an optimally tuned hybrid (PBE-based, with a spin-orbit correction) run on rock-salt BaO [Fm-3m] finished: theoretical smallest vertical gap minus fundamental gap at the optimally tuned hybrid level = 0.00 eV
an optimally tuned hybrid (PBE-based, with a spin-orbit correction) run on YSb2O4Cl [P4/mmm, #123] finished: theoretical smallest vertical gap minus fundamental gap at the optimally tuned hybrid level = 0.76 eV